First-principles data

With GGA-PBEsol, we obtain for CoAuCu₄Sn₆ (P3̄m1, No. 164) a ΔE_f of -0.09 eV atom⁻¹.
Calculations on Y₄AlFe₃I₄ (Cm, No. 8) with rev-vdW-DF2 yield a ΔE_f of -0.95 eV atom⁻¹.
Calculations on Ga₅Al₂Sb₇ (I4̄m2, No. 119) with SevenNet-0 (machine-learned potential) yield a ΔE_f of -0.15 eV atom⁻¹.
Calculations on ThTlAuSeS2 (Cmcm) with r²SCAN (remark: doubtful: it includes the strain energy of another functional's geometry) yield a ΔE_f of -1.23 eV atom⁻¹.
Calculations on Zr₂NbPd (P4/mmm, No. 123) with optB88-vdW (remark: doubtful: it includes the strain energy of another functional's geometry) yield a ΔE_f of -0.38 eV atom⁻¹.
With r²SCAN, we obtain for ordered SnS₀.₅Te₀.₅ (Pmc2₁, No. 26) a ΔE_f of -0.35 eV atom⁻¹.
With GGA-PBEsol, we obtain for Ti₁₂Hf₃In (Imm2, No. 44) a ΔE_f of -0.01 eV atom⁻¹.
With HSE, we obtain for Y₂Rh₄AlGe₃ (P4̄m2, No. 115) a ΔE_f of -1.09 eV atom⁻¹.
Calculations on NbRh (P2₁/m, No. 11) with MACE-MPA-0 (machine-learned potential) yield a ΔE_f of -0.41 eV atom⁻¹.
Calculations on a 2D sheet of In₂SSeTe (Cm, No. 8) (1 layer) with DFT-LDA (remark: doubtful: it includes the strain energy of another functional's geometry) yield a ΔE_f of -0.34 eV atom⁻¹.
Calculations on Ti5Mo2C7 (R-3m) with GGA-PBEsol yield a ΔE_f of -0.68 eV atom⁻¹.
With r²SCAN, we obtain for GaBiTe₂ (R3̄m, No. 166) a ΔE_f of -0.20 eV atom⁻¹.
Calculations on Cs₂Hg₃Sn₂S₈ (P1̄, No. 2) with MACE-MPA-0 (machine-learned potential) (remark: doubtful: it relaxed to a cell whose proportions differ from the given one's by over 8%) yield a ΔE_f of -0.54 eV atom⁻¹.
With HSE, we obtain for Sr2AgGa (P4/mmm) (remark: doubtful: it includes the strain energy of another functional's geometry) a ΔE_f of -0.26 eV atom⁻¹.
Calculations on ordered InP₀.₈As₀.₂ (R3̄m, No. 166) with HSE (remark: doubtful: it includes the strain energy of another functional's geometry) yield a ΔE_f of -0.03 eV atom⁻¹.
With GGA-PBEsol, we obtain for K₂N₂Cl (C2/m, No. 12) a ΔE_f of -0.88 eV atom⁻¹.
Calculations on Y3Sn4 (Cmcm) with r²SCAN yield a ΔE_f of -0.77 eV atom⁻¹.
Calculations on MgAu₇Al₂ (I4/mmm, No. 139) with GGA-PBEsol yield a ΔE_f of -0.35 eV atom⁻¹.
Calculations on Ga2Te5 (Cmc21) with r²SCAN (remark: doubtful: it includes the strain energy of another functional's geometry) yield a ΔE_f of -0.29 eV atom⁻¹.
Calculations on a 2D sheet of ZrSnS₄ (C2/c, No. 15) (1 layer) with TM (remark: doubtful: it includes the strain energy of another functional's geometry) yield a ΔE_f of -1.02 eV atom⁻¹.
Calculations on SrAuGa₂Sn (Imm2, No. 44) with PET-MAD-S 1.6 (machine-learned potential) yield a ΔE_f of -0.55 eV atom⁻¹.
With r²SCAN, we obtain for InFe2Co9N3 (P-3m1) a ΔE_f of -0.04 eV atom⁻¹.
With r²SCAN+D4, we obtain for a 2D sheet of ordered In₀.₅Ga₀.₅S₀.₅Se₀.₅ (Cm, No. 8) (1 layer) (remark: doubtful: it includes the strain energy of another functional's geometry) a ΔE_f of -0.58 eV atom⁻¹.
Calculations on ordered VMoSi₃.₅Ge₀.₅ (Cm, No. 8) with rSCAN (remark: doubtful: it includes the strain energy of another functional's geometry) yield a ΔE_f of -0.37 eV atom⁻¹.
With BLYP, we obtain for Pt₄CoCuAl₆ (I4/mmm, No. 139) (remark: doubtful: it includes the strain energy of another functional's geometry) a ΔE_f of -0.73 eV atom⁻¹.
Calculations on Cu2SiS3 (Fdd2) with r²SCAN yield a ΔE_f of -0.57 eV atom⁻¹.
Calculations on MgAs₂O₆ (P3̄1m, No. 162) with r²SCAN yield a ΔE_f of -1.82 eV atom⁻¹.
Calculations on vanadium digermanide (P6₂22, No. 180) with SCAN (remark: doubtful: it includes the strain energy of another functional's geometry) yield a ΔE_f of -0.22 eV atom⁻¹.
With PET-MAD-S 1.6 (machine-learned potential), we obtain for Mo₅Ag (C2/m, No. 12) a ΔE_f of 0.30 eV atom⁻¹.
Calculations on SrMg₂CrN₄ (Pmn2₁, No. 31) with GGA-PBEsol yield a ΔE_f of -0.83 eV atom⁻¹.
Calculations on Mg₂ZnSn₅O₈ (Pmm2, No. 25) with HSE (remark: doubtful: it includes the strain energy of another functional's geometry) yield a ΔE_f of -1.46 eV atom⁻¹.
With GGA-PBEsol, we obtain for In₄TiVF₂Cl₈ (I4/mmm, No. 139) a ΔE_f of -1.43 eV atom⁻¹.